Calculated properties

Formula & Case & Method & Remark & Result \\
\hline
OH-terminated α-cristobalite SiO2(101), 4.9 single SiOH/nm² & reaction O-MoCl4* + AlHMe2 → O-MoHCl3* + AlMe2Cl (ligand swap with a co-reactant; following O-H* + MoCl5 → O-MoCl4* + HCl; the grafted Mo is bonded to one O of the surface), surface supercell of 1.63 nm² & r2SCAN+rVV10 & - & d(Mo–H) at the TS (bond formed) 1.71 Å; d(Al–Cl) at the TS (bond formed) 3.01 Å; TS bond length of the H–Al bond that is cleaved 1.97 Å; TS bond length of the Mo–Cl bond that is cleaved 2.32 Å; νi(TS), lower bound 58 1/cm \\
β-Si3N4(0001) with 6.0 OH and 6.0 NH per nm², carrying the product of Mo(CO)6 → Mo(CO)5* + CO & reaction Mo(CO)5* + H2 → Mo(CO)4(H2)* + CO, supercell area of 1.50 nm² & r2SCAN+rVV10 & the slab has a lower form & dTS(Mo–H) of the bond formed in the reaction 3.11 Å; dTS(Mo–C) of the bond cleaved in the reaction 3.37 Å; lower bound on the imaginary frequency along the reaction coordinate at the transition state 83 1/cm \\
amorphous TiO2 (4.1 OH/nm²) after the reaction Mo(CO)6 → Mo(CO)5* + CO & reaction Mo(CO)5* + H2 → Mo(CO)4(H2)* + CO, supercell area of 1.46 nm² & r2SCAN+rVV10 & one patch of a glass that a learned potential made & dTS(Mo–H) of the bond formed in the reaction 3.03 Å; dTS(Mo–C) of the bond cleaved in the reaction 3.32 Å; lower bound on the imaginary frequency along the reaction coordinate at the transition state 98 1/cm \\